Simulation summary

[rev-vdW-DF2] reaction Ir(MeCp)(cod)* + O* → Ir(cod)* + cyclo[C(CH3)(O)CHCHCHCH]* on Ir(211), cod: 1,5-cyclooctadiene (remark: the saddle is only one stage's, and another may be higher; a much lower path may exist; DFT didn't follow the whole path): Ir-C distance in the transition state (breaking bond) = 2.06 Å, C-O distance in the transition state (forming bond) = 2.34 Å, magnitude of the transition state's imaginary frequency (rigid slab) = 22 cm-1, net Bader charge on the adsorbate in the transition state = -0.37 e, zero-point correction to the forward barrier = 0.06 eV